F-precovered Ir(211) (12.8 F per nm²) with adsorbed OH, 1.09 nm² cell by rev-vdW-DF2 (remark: the layer rearranges into a higher form than its reference, and a lower one may exist) → shortest O–Ir bond length between adsorbate and surface 2.03 Å, d_O–H of the adsorbed species 1.03 Å
fluorinated m-HfO2(-111) with 18.3 F/nm², ligand transfer F* + CF3COOH → CF3COO* + HF, which hands CF3COO to a top Hf atom (originally bonded to 5 F and 3 O), 1.31 nm² cell by HSE06-D3(BJ)//r2SCAN+rVV10 (remark: not checked against measurements; the ligand ends on another atom; the starting site has a lower form; the surface is metastable, as it has a lower form) → overall reaction energy, separated reactants to separated products -0.42 eV
HfZrO4 (HZO) (Pc), complex of a silicon-on-hafnium substitution and a missing oxygen atom (SiHf–VO), polar orthorhombic phase, Hf and Zr in alternate (001) planes, charge -1, spin 1/2, on the O site with 2 Hf and 1 Zr at a mean 2.11 Å, about C1 symmetry, nucleus: O with 1 Si at 1.73 Å, 1 Hf at 2.09 Å and 1 Zr at 2.28 Å, 1.73 Å from the atom with the most spin by r2SCAN on HSE06 geometries → local spin population from Voronoi analysis 0.036 electrons
cubic CdSe (cadmium selenide) (F-43m), in tension along [100], other stresses relaxed by PBEsol → true stress at 15% elongation 5.48 GPa, true stress at 17.5% elongation 6.68 GPa, true stress at 20% elongation 7.92 GPa, true stress at 22.5% elongation 9.19 GPa, true stress at 25% elongation 10.5 GPa
a-SiOCN (11 at.% H, Si40O40N18C10H14 supercell), reaction Si-N + HBr → Si-Br + H-N of one molecule with one Si-N bond, at one 1.75 Å bond picked for a low transition state and for a low product, with the attacked Si bonded to 2 O and 2 N, and the leaving N to 3 Si at angles of 125° and 126° to the bond by transition-state theory on r2SCAN+rVV10 (remark: not checked against measurements; the glass is a bond-switching model; the highest of 2 saddles; rough, as the saddle's unstable mode wasn't resolved; no tunnelling or back reaction) → log10 prefactor (s⁻¹, incl. ZPE term, 900 °C) 11.3
amorphous Zn2SiO4, reaction Si-O + H2 → Si-H + H-O of one molecule with one Si-O bond, at one 1.6 Å bond picked as typical, with the attacked Si bonded to 4 O, and the leaving O to 1 Si and 2 Zn at angles of 96° and 149° to the bond by r2SCAN on r2SCAN+rVV10 geometries (remark: the same calculation in r2SCAN+rVV10 missed its lab check on reaction energies; a learned potential made the glass; other bonds change too; the search is unsure in glasses with a metal; reducing the cations instead may be far more favourable; the attacked bond doesn't fully break) → energy of the product minus that of the free molecule plus the empty glass 1.21 eV
Si(100)-(2×1) with one OH and one H coadsorbed on each dimer in a non-alternating arrangement along the row, C atom (in C2H6Ga; bonded to 3 H and Ga; one of 2 alike) of the adsorbed product of the step O-H* + GaMe3 → O-GaMe2* + CH4, coverage 0.85 per nm² by r2SCAN ΔSCF on r2SCAN+rVV10 geometries (remark: its lab check passed, but had no case like this; the surface is metastable, as it has a lower form; the product may have lower forms) → C 1s BE (vs. E_vac of the adsorbate-free surface, one-point calibration to experiment) 288.33 eV
the aqueous equilibrium [Mg(H2O)6]²⁺ + Br⁻ ⇌ [MgBr(H2O)5]⁺ + H2O by PBE0-D3(BJ)/SMD//B3LYP-D4 with 12 explicit outer waters (remark: the same calculation in ωB97M-V/SMD missed its lab check; the method's mean absolute error on like measurements is 3.3 log units) → log₁₀ K_bind (25 °C) -2.6
Ge(100)-(2×1), with one H on each dimer atom, band of the C-H stretch of CH2 bonded to C and N (the higher in wavenumber of 2 such; one mode per cell) at the reacting site after the step Ge-H* + Hf(NEtMe)4 → Ge-NEtMe* + HfH(NEtMe)3, 1.3 nm² cell by PBEsol (remark: the product may have lower forms) → harmonic vibrational wavenumber ν̃ 2912 cm⁻¹
N on O's site near the interface of amorphous HfO2 on amorphous SiO2, 1.3 Å into the amorphous HfO2 from interface 1, at a site bonded to 3 Hf by HISS (remark: one site in one model; includes a wider rearrangement of the stack; not converged with the cell's size; an unsure charge correction; the same calculation in HSE06 missed its lab check) → (+5/+2) charge transition level above the VBM of amorphous HfO2 2.08 eV
cubic Ni (nickel) (Fm-3m), freestanding 0.69 nm thick membrane with (100) surface orientation, made, 4 atomic layers, 300 K, current along [011] by PBEsol (remark: not checked against measurements) → width-normalized ballistic conductance 14.8 G₀/nm, specific ballistic conductance G_b/A 1.65 ×10¹⁵ S/m², specific ballistic conductance (G/A) divided by its bulk value 0.869, σ/σ_bulk (same constant τ) 0.820, majority-spin fraction of the ballistic conductance 32 %
the reaction Pt(MeCp)* → Pt(cyclo[C(CH2)CHCHCHCH])* + H* on Pt(111) by harmonic transition-state theory on r2SCAN+rVV10//rev-vdW-DF2 (remark: the same calculation in rev-vdW-DF2 missed its lab check on barriers; an adsorbate's ring lies on the surface, and has nearly left its metal; the barrier may be too low, as DFT didn't follow the whole path) → common logarithm of the rate constant of the back reaction in s⁻¹ per site, at 300 °C and unit coverages 3.2
pristine Al(111) after an uptake of 4.8 Br atoms nm⁻², recoil ejection of AlBr from the surface, kick along the outward normal to the group AlBr as a whole with ligands that it shared with its neighbours, which has 7 Al-Al and 1 Br-Al bonds to the surface and whose Al lies 3.38 Å below the highest atom, 0.83 nm² cell at 0 K, one trajectory after a recoil of 3.276 eV by r2SCAN molecular dynamics → vertical displacement of AlBr at 249.22 fs 3.50 Å, vertical displacement of AlBr at 331.03 fs 4.02 Å, vertical displacement of AlBr at 416.74 fs 4.50 Å
β-Si3N4(0001) with 6.0 Cl and 6.0 NH per nm², etch step (*N)2SiCl2 + HF(g) → (*N)SiCl2F + *NH (HF breaking the Si-N back bond; once the site has reacted with 1 HCl; the site also has a dative bond to *NH2), 1.50 nm² cell by HSE06-D3(BJ)//r2SCAN+rVV10 with a ωB97M-V cluster correction (remark: r2SCAN+rVV10 missed its lab check on barriers; a barrierless path may exist; includes the relief of any strain from the step before; other bonds change too) → reverse activation barrier 2.47 eV
cubic LiF (lithium fluoride) (Fm-3m), in tension along [111], other stresses relaxed by r2SCAN (remark: past the first instability in r2SCAN) → volume strain ε_V in tension at ε = 47.5% 59.3 %, volume strain ε_V in tension at ε = 50% 64.4 %, volume strain ε_V in tension at ε = 52.5% 69.2 %, volume strain ε_V in tension at ε = 55% 74.2 %, volume strain ε_V in tension at ε = 57.5% 80.1 %
bare rutile SnO2(110), ordered monolayer of the sulfonic acid C10H5F17O3S (R-SO3H → RSO3* + H*, R = 1H,1H,2H,2H-perfluorodecyl, H* on a surface anion), 1.86 molecules per nm², 2 per cell by rev-vdW-DF2 (remark: this kind of calculation missed its lab check; sensitive to the slab's thickness) → height of the monolayer's topmost atom above that of the uncoated surface, excluding hydrogen atoms 8.6 Å
monoclinic zirconia (P2_1/c), nitrogen-on-oxygen substitution (NO), on the O site with 3 Zr neighbours at a mean 2.09 Å, net spin 0 μB at charge +3 and 1 μB at charge +2, in a metastable form at charge +3 by r2SCAN (remark: one charge is never the lowest (negative U); a lower electronic state was found; such values missed their lab check) → photoluminescence linewidth at 0 K for recombination of a conduction-band electron with the defect in charge state +3 0.58 eV
amorphous In-Ga oxide (In:Ga = 1:5), Ga atom (bonded to 5 O; 3.60 Å from the defect) at interstitial H (charge -1; as H on metal; nearest metals Ga at 1.6 Å, In at 2.0 Å, In at 3.3 Å, Ga at 3.4 Å and Ga at 3.5 Å) by r2SCAN (remark: not checked against measurements; a learned potential made the glass; usually not the lowest form at this charge; without the cell's charged background, about 0.2 eV higher per unit of positive charge; with the core hole its sign may differ) → initial-state Ga 1s core-level shift (CLS) from the mean Ga binding energy in the defect-free film -0.04 eV, initial-state gallium 1s core-electron binding energy minus that of the same atom without the defect -0.04 eV
amorphous In-Zn oxide (In:Zn = 2:1), O atom (neighbours Zn at 2.16 Å (which has 5 O), In at 2.27 Å (6 O), In at 2.28 Å (5 O), In at 2.28 Å (5 O), In at 2.34 Å (5 O); 2.38 Å from the defect) at an O vacancy holding one H (charge +1; as H on metal; the missing O was bonded to 3 In; nearest metals In at 2.0 Å, In at 2.3 Å, In at 2.4 Å, In at 3.1 Å and In at 3.2 Å) by LAK on r2SCAN geometries (remark: such values missed their lab check; a learned potential made the glass; the structure isn't a minimum in HSE06; the sign means little, as η is near 1) → ¹⁷O C_Q 1.69 MHz, EFG asymmetry parameter η 0.94
thermal ALD of ZrAl3 on Al-terminated D023-ZrAl3(110) from ZrCl4, then Al(N(CH3)2)3, then H2, doses: 10 Pa for 2 s then 100 Pa for 10 s then 100 Pa for 10 s, with 5 s purges by a mean-field microkinetic model on rev-vdW-DF2 (worse than guessing on published processes) (remark: this model missed its lab check; saturation is unsure, as dense layers rebuild the surface; no growth of ZrAl3, with solid ZrC favoured; that may be false, as this functional puts deposition too far uphill; not yet steady) → net growth per cycle (GPC) of Al at 200 °C 0.18 atoms/nm², net growth per cycle (GPC) of Zr at 200 °C 0.089 atoms/nm²
cubic Ni3Al (trinickel aluminide) (Pm-3m), chlorine interstitial migration, under 1 bar of Cl2, as if the solution stayed dilute and no compound formed by PBEsol + harmonic transition-state theory on rescaled r2SCAN geometries and vibrations (remark: not checked against measurements; run without spin, though r2SCAN would give the crystal moments; the small cell strains the interstitial, raising its energy; the small cell strains the saddle, raising its energy) → log10 permeability in atoms/(m·s) at 100 °C -48.7, log10 permeability in atoms/(m·s) at 400 °C -19.0, log10 permeability in atoms/(m·s) at 800 °C -5.1
reaction Ti(C6H6)2(g) + SiH3CH3(g) → TiSi(s) + 19/9 C6H6(g) + 2 H2(g) + 1/3 CH4(g) by optB88-vdW//rev-vdW-DF2 (remark: this method missed its lab check, putting depositions too far uphill) → E_elec(products) − E_elec(reactants) -1.09 eV, reaction free energy at 200 °C with each gas at 1 bar -2.51 eV, reaction free energy at 300 °C with each gas at 1 bar -2.78 eV, reaction free energy at 400 °C with each gas at 1 bar -3.05 eV
BAs (F-43m), in uniaxial strain normal to (111), lateral lattice held by HSE06 on r2SCAN geometries (remark: not checked against measurements) → estimated ideal uniaxial strength with fixed lateral dimensions (stress at the r2SCAN peak strain) 30.5 GPa
orthorhombic Mo2C (dimolybdenum carbide) (Pbcn), chlorine interstitial migration, at the highest saddle for diffusion within the (010) plane, Cl next to 6 Mo and 4 C, host C displaced off the lattice sites by r2SCAN → smallest ħω of the three localized Cl modes in a rigid host lattice 33 meV, Cl LVM energy (middle of 3 modes, fixed host) 43 meV, highest of the three localised-mode energies of chlorine (frozen host) 47 meV
chlorinated α-Al2O3(0001), with 5.1 terminal Cl and 5.1 bridging OH per nm², reaction O-H* + BCl3 → O-BCl2* + HCl (first ligand exchange), 1.37 nm² cell by RPBE//r2SCAN+rVV10 (remark: not checked against measurements) → adsorption energy prior to reaction (negative values indicate binding) 0.11 eV, ΔE from infinitely separated reactants to infinitely separated products for the best of the sites tested 1.94 eV
aqueous Si–N bond cleavage in Si(OH)3-NHSiH3 (Si3N4 cluster model) by H2O with the assistance of HF, 3 further explicit waters, etchant at 1 mol/L, associative path by ωB97M-V/SMD//B3LYP-D4 (remark: this method missed its lab check; another of the molecules may react from a side branch more easily; ωB97M-V's Si-N barriers are far below those from measured etch rates) → gas-phase ΔE_el part of the activation Gibbs energy at 25 °C -23.3 kJ mol⁻¹, implicit-solvent correction to the activation free energy at 25 °C -3.6 kJ mol⁻¹, contribution of the zero-point energy change to the free energy of activation at 25 °C 18.2 kJ mol⁻¹, thermal enthalpy contribution to the Gibbs free energy of activation at 25 °C -3.9 kJ mol⁻¹, entropy term (-TΔS) of the free energy barrier at 25 °C 62.0 kJ mol⁻¹
InGaZnO4 in a low-density amorphous state at 5.24 g/cm³, Ga atom (neighbours O at 1.82, 1.83 and 1.85 Å; H at 1.59 Å; nearest metal Zn at 2.86 Å; 1.59 Å from the defect) at an O vacancy with one H 2.5 Å away (charge -1; as H on metal; the missing O was bonded to 1 In and 2 Zn; the metals nearest to the vacant site are Zn at 1.2 Å, In at 1.9 Å, Zn at 2.8 Å, Ga at 3.1 Å and Ga at 3.4 Å) by r2SCAN (remark: not checked against measurements; a learned potential made the glass; metals trap two of the electrons, and in HSE06 such forms are almost never as stable as charge +1; without the cell's charged background, about 0.2 eV higher per unit of positive charge; with the core hole its sign may differ) → initial-state Ga 1s core-level shift (CLS) from the mean Ga binding energy in the defect-free film -0.06 eV, initial-state gallium 1s core-electron binding energy minus that of the same atom without the defect -0.22 eV
Mn at the [1-10] Σ11 (332) symmetric tilt grain boundary in bcc Mo, substituting for Mo 2.5 Å from the boundary plane, one solute atom per 0.93 nm² by r2SCAN (remark: this method missed its lab check) → ΔE_seg (bulk Mo substitutional reference, negative = exothermic segregation) -0.15 eV
silylation channel of the gas-phase SiBr4 + Si2Cl6 reaction leading to SiBr3SiCl3 + SiBrCl3 by PW6B95-D3(BJ)//ωB97X-D3(BJ) (remark: not checked against measurements) → H(TS) − H(separated reactants) at 298 K on the singlet (S = 0) surface 297.2 kJ mol⁻¹
the aqueous cleavage of the Si-Si bond of SiF3-SiH3 (a cluster model of silicon) by water (helped by NH3), 3 further explicit waters, etchant at 1 mol/L, associative path by ωB97M-V/SMD//B3LYP-D4 (remark: this method missed its lab check) → gas-phase ΔE_el part of the activation Gibbs energy at 25 °C 69.1 kJ mol⁻¹, implicit-solvent correction to the activation free energy at 25 °C 17.6 kJ mol⁻¹, contribution of the zero-point energy change to the free energy of activation at 25 °C -9.6 kJ mol⁻¹, thermal enthalpy contribution to the Gibbs free energy of activation at 25 °C 0.3 kJ mol⁻¹, entropy term (-TΔS) of the free energy barrier at 25 °C -2.9 kJ mol⁻¹
amorphous indium-gallium oxide (1:1 In:Ga), In atom (bonded to 6 O; 3.88 Å from the defect) at an O vacancy holding two H (charge 0; as two H on metals; the missing O was bonded to 2 In and 1 Ga; nearest metals Ga at 1.7 Å, In at 2.2 Å, In at 2.2 Å, In at 3.6 Å and Ga at 3.7 Å) by r2SCAN (remark: not checked against measurements; a learned potential made the glass; with the core hole its sign may differ) → initial-state In 1s core-level shift (CLS) from the mean In binding energy in the defect-free film 0.09 eV, initial-state indium 1s core-electron binding energy minus that of the same atom without the defect -0.04 eV
gas-phase dissociative electron attachment e⁻ + SbMe2(OiPr) → SbMe2 + OiPr⁻ by ωB97M-V//ωB97X-D3(BJ) (remark: not checked against measurements) → thermodynamic threshold energy at 0 K 1.28 eV